Computed values

compound, symmetry, case, method, remark, ionization energy [eV], expt.
cubic BAs, "F-43m, No. 216", "(110) slab, 11.8 Å film", PBEsol, -, 5.12, -
ZrO2, -, "(100) surface slab, about 7 Å thick", r²SCAN, -, 7.78, -
ScY2AlO6, "P-6m2, No. 187", "(11-20) slab, 7.1 Å film", r²SCAN, -, 5.30, -
CdMnCl4, P2/m, "sheet, 1 layer", HSE06, -, 7.92, -
Ge2N2O, "Cmc21, No. 36", "(010) slab, 11.7 Å film", PBE+D3, -, 6.62, -
In2Al3P5, "Imm2, No. 44", "(100) slab, 8.0 Å film", RPBE+D3(BJ), -, 5.57, -
defect stannite ZnIn2Se4, -, "(101) slab, 10.2 Å film", HSE06@PBE, -, 6.40, -
2H-SnS2, "P-3m1, No. 164", "free-standing 2D crystal, 1 layer", LDA, -, 6.92, SnS2 (P-3m1): ionisation energy 6.54 eV
orthorhombic CsAgCl2, -, "(001) slab, 8.7 Å film", HSE06@PBE, -, 6.65, -
GeSiCSn, "R3m, No. 160", "(11-20) slab, 7.5 Å film", BLYP, -, 4.23, -
SiGe3H, -, "free-standing 2D crystal, with Br for the outermost H", PBEsol, -, 5.31, -
Zn2AsBr, "R3m, No. 160", "(11-20) slab, 6.1 Å film", HSE06, -, 5.78, -
Hf2Zr3S10, -, free-standing 2D crystal, PBE0, -, 7.44, -
ZrTiO4, "I-4m2, No. 119", "(100) slab, 7.8 Å film", r²SCAN, -, 7.07, -
InGaSe2, -, "neutral In-on-Ga antisite in a sheet, 48-atom cell", LDA, doubtful, 5.46, -
HgZnTe2, "P3m1, No. 156", "(11-20) slab, 4.4 Å film", PBE+D3, -, 5.40, -